Simulation summary

1. bare monoclinic HfO2(-111), one impact of a neutral 50 eV Ar atom, incident at 30° from the normal, on a line that passes 0.55 Å from Hf 1.2 Å below the top and 1.68 Å from O 0.6 Å below the top, slab at 0 K: r²SCAN molecular dynamics (remark: not checked against measurements; one trajectory, not a mean) number of ruptured slab bonds left unhealed between the remaining atoms after relaxation 3, post-relaxation number of new bonds between the remaining slab atoms 3
2. Si(100)-(2×1), with one H on each dimer atom, after adding 5.1 HF per nm², one impact of a neutral 25 eV Ar atom, θ = 0°, impact point 0.1 Å from the uppermost Si atom, impact parameters 1.17 Å and 1.29 Å to two H atoms at +1.0 Å and +0.5 Å relative to the top, Ts = 0 K: r²SCAN molecular dynamics (remark: not checked against measurements; a longer run might end differently; one trajectory, not a mean) number of ruptured slab bonds left unhealed between the remaining atoms after relaxation 7, post-relaxation number of new bonds between the remaining slab atoms 6
3. β-Si3N4 (0001) with surface densities of 6.0 F and 6.0 NH per square nanometre, one impact of a neutral 50 eV Ar atom, perpendicular incidence, target point 0.1 Å from the highest Si, line 0.93 Å from F lying 1.1 Å above the top and 0.10 Å from Si lying 0.1 Å below the top, substrate at 0 K: r²SCAN molecular dynamics (remark: not checked against measurements; one trajectory, not a mean) number of ruptured slab bonds left unhealed between the remaining atoms after relaxation 2, post-relaxation number of new bonds between the remaining slab atoms 1
4. α-quartz SiO2(0001) with 9.7 geminal silanols per nm², after 9.7 exchanges per nm² of OH for Cl, one impact of a neutral 50 eV Ar atom, incident along the normal, aimed at a point 0.1 Å from the highest Si atom, on a line that passes 1.31 Å from Cl 1.5 Å above the top and 0.10 Å from Si at the top, slab at 0 K: r²SCAN molecular dynamics (remark: not checked against measurements; one trajectory, not a mean) number of ruptured slab bonds left unhealed between the remaining atoms after relaxation 4, post-relaxation number of new bonds between the remaining slab atoms 6